First-principles data

* wurtzite aluminum nitride, phosphorus interstitial defect, charge state -1, free-carrier scattering neglected, defect concentration 1 × 10²⁰ cm⁻³, T = 300 K, RTA: HSE06 (partly with r2SCAN force constants) + T-matrix and Boltzmann transport (remark: the same calculation in r2SCAN missed its lab check on dopants that give free carriers; the defect's scattering is probably a little low) phonon frequency (below which 50% of the heat is carried) 5.8 THz, phonon mean free path (below which 50% of the heat is carried) 57 nm
* beta-silicon carbide, tin substitutional on silicon, 1e20 neutral defects per cm³ at 300 K, in the relaxation time approximation: r2SCAN + T-matrix and Boltzmann transport (remark: this method missed its lab check; may not be converged in the phonon mesh) phonon frequency (below which 50% of the heat is carried) 2.6 THz, phonon mean free path (below which 50% of the heat is carried) 750 nm
* C in Fd-3m, interstitial N, neutral, 1 unpaired electron, 1e20 defects/cm³, 300 K, relaxation-time approximation: PBEsol (partly with r2SCAN force constants) + T-matrix and Boltzmann transport (remark: the same calculation in r2SCAN missed its lab check; leaves out scattering by the defect's spin or reorientation; from a small supercell, whose images affect the defect strongly) phonon frequency (below which 50% of the heat is carried) 6.1 THz, phonon mean free path (below which 50% of the heat is carried) 1400 nm
* wurtzite ZnO in P63mc, Nb on Zn's site, charge +3, no free-carrier scattering, 1e20 defects/cm³, 300 K, relaxation-time approximation: PBEsol (partly with r2SCAN force constants) + T-matrix and Boltzmann transport (remark: the same calculation in r2SCAN missed its lab check on dopants that give free carriers; the defect's scattering is probably a little low; the change in the bonds probably reaches beyond the atoms calculated) phonon frequency (below which 50% of the heat is carried) 1.6 THz, phonon mean free path (below which 50% of the heat is carried) 110 nm
* zinc blende Ge0.5Si0.5, vanadium substitutional on silicon, 300 K, relaxation time approx., ordered approximant, 1e20 defects/cc, each with charge -1 and 2 unpaired e⁻, excl. free-carrier scattering: HSE06 (partly with r2SCAN force constants) + T-matrix and Boltzmann transport (remark: the same calculation in r2SCAN missed its lab check on dopants that give free carriers; leaves out scattering by the defect's spin or reorientation; from a small supercell, whose images affect the defect strongly; the real, disordered material conducts heat much less well) phonon frequency (below which 50% of the heat is carried) 1.4 THz, phonon mean free path (below which 50% of the heat is carried) 750 nm
* monoclinic hafnium dioxide in P21/c, lithium interstitial defect, charge state +1, free-carrier scattering neglected, defect concentration 1 × 10²⁰ cm⁻³, T = 300 K, RTA: HSE06 (partly with r2SCAN force constants) + T-matrix and Boltzmann transport (remark: the same calculation in r2SCAN missed its lab check on dopants that give free carriers; the defect's scattering is probably a little low; the host's anharmonic force constants fit less well than usual; rough, as an atom is too loosely held to be harmonic) phonon frequency (below which 50% of the heat is carried) 2.2 THz, phonon mean free path (below which 50% of the heat is carried) 42 nm
* w-indium(III) nitride, gallium substitutional on indium, 1e20 neutral defects per cm³ at 300 K, in the relaxation time approximation: HSE06 (partly with r2SCAN force constants) + T-matrix and Boltzmann transport (remark: the same calculation in r2SCAN missed its lab check) phonon frequency (below which 50% of the heat is carried) 1.9 THz, phonon mean free path (below which 50% of the heat is carried) 420 nm
* alpha-aluminium oxide, hydrogen interstitial defect, charge state +1, free-carrier scattering neglected, defect concentration 1 × 10²⁰ cm⁻³, T = 300 K, RTA: PBEsol (partly with r2SCAN force constants) + T-matrix and Boltzmann transport (remark: the same calculation in r2SCAN missed its lab check on dopants that give free carriers; the defect's scattering is probably a little low) phonon frequency (below which 50% of the heat is carried) 4.6 THz, phonon mean free path (below which 50% of the heat is carried) 52 nm
* tetragonal rutile stannic oxide, iron interstitial defect, charge state +3, 5 unpaired electrons, free-carrier scattering neglected, defect concentration 1 × 10²⁰ cm⁻³, T = 300 K, RTA: PBEsol (partly with r2SCAN force constants) + T-matrix and Boltzmann transport (remark: the same calculation in r2SCAN missed its lab check on dopants that give free carriers; the defect's scattering is probably a little low; leaves out scattering by the defect's spin or reorientation; rough, as an atom is too loosely held to be harmonic) phonon frequency (below which 50% of the heat is carried) 2.4 THz, phonon mean free path (below which 50% of the heat is carried) 51 nm
* cubic boron nitride in F-43m, oxygen interstitial defect, 1 × 10²⁰ cm⁻³ defects in the +1 charge state, 1 unpaired electron each, at 300 K in the relaxation time approximation, excluding scattering by free carriers: PBEsol (partly with r2SCAN force constants) + T-matrix and Boltzmann transport (remark: the same calculation in r2SCAN missed its lab check on dopants that give free carriers; the defect's scattering is probably a little low; leaves out scattering by the defect's spin or reorientation; from a small supercell, whose images affect the defect strongly) phonon frequency (below which 50% of the heat is carried) 6.7 THz, phonon mean free path (below which 50% of the heat is carried) 450 nm
* wurtzite gallium(III) nitride, magnesium substitutional on gallium, charge state -1, free-carrier scattering neglected, defect concentration 1 × 10²⁰ cm⁻³, T = 300 K, RTA: HSE06 (partly with r2SCAN force constants) + T-matrix and Boltzmann transport (remark: the same calculation in r2SCAN missed its lab check on dopants that give free carriers; the defect's scattering is probably a little low) phonon frequency (below which 50% of the heat is carried) 2.5 THz, phonon mean free path (below which 50% of the heat is carried) 700 nm
* ZB indium(III) arsenide, hydrogen interstitial defect, charge state +1, free-carrier scattering neglected, defect concentration 1 × 10²⁰ cm⁻³, T = 300 K, RTA: PBEsol (partly with r2SCAN force constants) + T-matrix and Boltzmann transport (remark: the same calculation in r2SCAN missed its lab check on dopants that give free carriers; the defect's scattering is probably a little low; the host's gap nearly or wholly closes in this functional; rough, as an atom is too loosely held to be harmonic) phonon frequency (below which 50% of the heat is carried) 1.1 THz, phonon mean free path (below which 50% of the heat is carried) 130 nm
* c-boron phosphide, cobalt substitutional on boron, 1 × 10²⁰ cm⁻³ defects in the +1 charge state, 1 unpaired electron each, at 300 K in the relaxation time approximation, excluding scattering by free carriers: r2SCAN + T-matrix and Boltzmann transport (remark: this method missed its lab check on dopants that give free carriers; leaves out scattering by the defect's spin or reorientation; rough, as its spin state depends on the k-points) phonon frequency (below which 50% of the heat is carried) 7.0 THz, phonon mean free path (below which 50% of the heat is carried) 50 nm
* rock salt magnesia, nickel substitutional on magnesium, charge state 0, 2 unpaired spins, defect concentration 1e20 cm⁻³, at 300 K in the relaxation time approximation: r2SCAN + T-matrix and Boltzmann transport (remark: this method missed its lab check; leaves out scattering by the defect's spin or reorientation) phonon frequency (below which 50% of the heat is carried) 6.3 THz, phonon mean free path (below which 50% of the heat is carried) 29 nm
* rhombohedral indium gallium zinc oxide in R3m, vanadium substitutional on indium, ordered model, q = +2, n_def = 1×10²⁰ cm⁻³, T = 300 K, BTE-RTA without phonon-carrier scattering: PBEsol (partly with r2SCAN force constants) + T-matrix and Boltzmann transport (remark: the same calculation in r2SCAN missed its lab check on dopants that give free carriers; the defect's scattering is probably a little low; the change in the bonds probably reaches beyond the atoms calculated; the real, disordered material conducts heat much less well) phonon frequency (below which 50% of the heat is carried) 1.3 THz, phonon mean free path (below which 50% of the heat is carried) 260 nm
* beta-gallia, iron substitutional on gallium, octahedral Ga site, neutral, 5 unpaired electrons, 1e20 defects/cm³, 300 K, relaxation-time approximation: HSE06 (partly with r2SCAN force constants) + T-matrix and Boltzmann transport (remark: the same calculation in r2SCAN missed its lab check; leaves out scattering by the defect's spin or reorientation; the change in the bonds probably reaches beyond the atoms calculated) phonon frequency (below which 50% of the heat is carried) 2.3 THz, phonon mean free path (below which 50% of the heat is carried) 75 nm
* zinc-blende AlAs in F-43m, vacancy on Al's site, charge -3, no free-carrier scattering, 1e20 defects/cm³, 300 K, relaxation-time approximation: r2SCAN + T-matrix and Boltzmann transport (remark: this method missed its lab check on dopants that give free carriers; the defect's scattering is probably a little low; the change in the bonds probably reaches beyond the atoms calculated; a lower structure may have been missed; this charge state may not be the stable one) phonon frequency (below which 50% of the heat is carried) 1.5 THz, phonon mean free path (below which 50% of the heat is carried) 340 nm
* cubic boron arsenide in F-43m, indium substitutional on boron, 1e20 neutral defects per cm³ at 300 K, in the relaxation time approximation: PBEsol (partly with r2SCAN force constants) + T-matrix and Boltzmann transport (remark: the same calculation in r2SCAN missed its lab check; from a small supercell, whose images affect the defect strongly) phonon frequency (below which 50% of the heat is carried) 4.0 THz, phonon mean free path (below which 50% of the heat is carried) 190 nm
* diamond cubic silicon, substitutional sulfur atom, 1 × 10²⁰ cm⁻³ defects in the +1 charge state, 1 unpaired electron each, at 300 K in the relaxation time approximation, excluding scattering by free carriers: r2SCAN + T-matrix and Boltzmann transport (remark: this method missed its lab check on dopants that give free carriers; leaves out scattering by the defect's spin or reorientation) phonon frequency (below which 50% of the heat is carried) 1.7 THz, phonon mean free path (below which 50% of the heat is carried) 330 nm
* β-silicon nitride in P63/m, oxygen interstitial defect, charge state -2, free-carrier scattering neglected, defect concentration 1 × 10²⁰ cm⁻³, T = 300 K, RTA: r2SCAN + T-matrix and Boltzmann transport (remark: this method missed its lab check on dopants that give free carriers; the defect's scattering is probably a little low; this method makes the pure crystal's conductivity far too high) phonon frequency (below which 50% of the heat is carried) 3.4 THz, phonon mean free path (below which 50% of the heat is carried) 460 nm
* cubic aluminium phosphide, cobalt substitutional on aluminum, charge state -1, 3 unpaired electrons, free-carrier scattering neglected, defect concentration 1 × 10²⁰ cm⁻³, T = 300 K, RTA: HSE06 (partly with r2SCAN force constants) + T-matrix and Boltzmann transport (remark: the same calculation in r2SCAN missed its lab check on dopants that give free carriers; the defect's scattering is probably a little low; leaves out scattering by the defect's spin or reorientation) phonon frequency (below which 50% of the heat is carried) 2.5 THz, phonon mean free path (below which 50% of the heat is carried) 230 nm
* AlSb in F-43m, Si on Sb's site, charge -1, no free-carrier scattering, 1e20 defects/cm³, 300 K, relaxation-time approximation: r2SCAN + T-matrix and Boltzmann transport (remark: this method missed its lab check on dopants that give free carriers; the defect's scattering is probably a little low) phonon frequency (below which 50% of the heat is carried) 1.3 THz, phonon mean free path (below which 50% of the heat is carried) 420 nm
* zinc blende gallium(III) phosphide in F-43m, chlorine substitutional on phosphorus, charge state +2, free-carrier scattering neglected, defect concentration 1 × 10²⁰ cm⁻³, T = 300 K, RTA: r2SCAN + T-matrix and Boltzmann transport (remark: this method missed its lab check on dopants that give free carriers; the defect's scattering is probably a little low) phonon frequency (below which 50% of the heat is carried) 1.4 THz, phonon mean free path (below which 50% of the heat is carried) 570 nm
* zinc blende indium(III) phosphide, erbium substitutional on indium, 1e20 neutral defects per cm³ at 300 K, in the relaxation time approximation: PBEsol (partly with r2SCAN force constants) + T-matrix and Boltzmann transport (remark: the same calculation in r2SCAN missed its lab check) phonon frequency (below which 50% of the heat is carried) 1.1 THz, phonon mean free path (below which 50% of the heat is carried) 200 nm